Simulation summary

[DFT (PBEsol)] CaMgGe (P4/nmm): Voigt–Reuss–Hill shear modulus = 35.00 GPa, isotropic Young's modulus in the Voigt–Reuss–Hill (VRH) scheme = 84.58 GPa, c11 = 99.09 GPa, c12 = 16.40 GPa, c13 = 28.86 GPa, c33 = 88.60 GPa
[SevenNet-0 (machine-learned potential)] tetragonal Lu2RuAgC (P4/mmm, no. 123): Voigt–Reuss–Hill shear modulus = 23.21 GPa, isotropic Young's modulus in the Voigt–Reuss–Hill (VRH) scheme = 65.23 GPa, c11 = 180.3 GPa, c12 = 50.16 GPa, c13 = 86.32 GPa, c33 = 257.7 GPa
[PET-OMAD-S (machine-learned potential)] tetragonal Li2HgI4 (P-42m, no. 111): Voigt–Reuss–Hill shear modulus = 4.49 GPa, isotropic Young's modulus in the Voigt–Reuss–Hill (VRH) scheme = 11.89 GPa, c11 = 14.26 GPa, c12 = 7.88 GPa, c13 = 10.55 GPa, c33 = 16.59 GPa
[DFT (PBEsol)] SiGe3C4 (P-43m): Voigt–Reuss–Hill shear modulus = 159.5 GPa, isotropic Young's modulus in the Voigt–Reuss–Hill (VRH) scheme = 376.1 GPa, maximum zone-centre vibrational frequency of the computational cell = 775.8 cm^-1, excess enthalpy over a mechanical mixture of F-43m SiC and F-43m GeC = 4.720 meV/atom, ν (Hill average) = 0.179, calculated Vickers hardness (empirical relation) = 24.09 GPa
[DFT (PBEsol)] Ga3AlN2P2 (Cmm2): Voigt–Reuss–Hill shear modulus = 64.74 GPa, isotropic Young's modulus in the Voigt–Reuss–Hill (VRH) scheme = 164.5 GPa, ν (Hill average) = 0.271, calculated Vickers hardness (empirical relation) = 9.776 GPa, aggregate compressional wave velocity VP = 6.807 km/s, vt (polycrystal) = 3.817 km/s
[PET-MAD-S 1.6 (machine-learned potential)] RbAgSe (P63/mmc): Voigt–Reuss–Hill shear modulus = 17.65 GPa, isotropic Young's modulus in the Voigt–Reuss–Hill (VRH) scheme = 44.57 GPa, c11 = 73.52 GPa, c12 = 29.85 GPa, c13 = 15.04 GPa, c33 = 37.28 GPa
[PET-OMAD-S+D3(BJ) (machine-learned potential)] rhombohedral Ba4MgS5 (R-3m, no. 166): Voigt–Reuss–Hill shear modulus = 24.20 GPa, isotropic Young's modulus in the Voigt–Reuss–Hill (VRH) scheme = 63.09 GPa, c11 = 75.40 GPa, c12 = 39.67 GPa, c13 = 41.62 GPa, c33 = 86.71 GPa
[MACE-MPA-0 (machine-learned potential)] Sn4Se7S (R3m): Voigt–Reuss–Hill shear modulus = 19.50 GPa, isotropic Young's modulus in the Voigt–Reuss–Hill (VRH) scheme = 49.15 GPa, maximum zone-centre vibrational frequency of the computational cell = 247.9 cm^-1, excess enthalpy over a mechanical mixture of Fd-3m SnS2 and Fd-3m SnSe2 = 2.560 meV/atom, ν (Hill average) = 0.260, aggregate compressional wave velocity VP = 3.355 km/s
[DFT (PBEsol)] monoclinic PbSiO4 (P2/c, no. 13): Voigt–Reuss–Hill shear modulus = 82.04 GPa, isotropic Young's modulus in the Voigt–Reuss–Hill (VRH) scheme = 214.3 GPa, ν (Hill average) = 0.306, aggregate compressional wave velocity VP = 6.107 km/s, vt (polycrystal) = 3.230 km/s, Debye temperature (elastic) = 490.4 K
[HSE06+D3(BJ)] trigonal HfVBr6 (P-31m, no. 162): Voigt–Reuss–Hill shear modulus = 9.06 GPa, isotropic Young's modulus in the Voigt–Reuss–Hill (VRH) scheme = 22.87 GPa, c11 = 27.71 GPa, c12 = 6.56 GPa, c13 = 3.88 GPa, c33 = 69.52 GPa
[rVV10] monoclinic Bi3SbTe4S2 (Pm, no. 6): Voigt–Reuss–Hill shear modulus = 19.38 GPa, isotropic Young's modulus in the Voigt–Reuss–Hill (VRH) scheme = 48.85 GPa, maximum zone-centre vibrational frequency of the computational cell = 185.9 cm^-1, excess enthalpy over a mechanical mixture of R-3m Bi2Te2S and R-3m Sb2Te2S = 1.001 meV/atom, ν (Hill average) = 0.261
[MACE-MPA-0 (machine-learned potential)] monoclinic Ge6STe5 (C2/m, no. 12): Voigt–Reuss–Hill shear modulus = 31.22 GPa, isotropic Young's modulus in the Voigt–Reuss–Hill (VRH) scheme = 77.55 GPa, ν (Hill average) = 0.242, aggregate compressional wave velocity VP = 3.942 km/s, vt (polycrystal) = 2.300 km/s, Debye temperature (elastic) = 256.6 K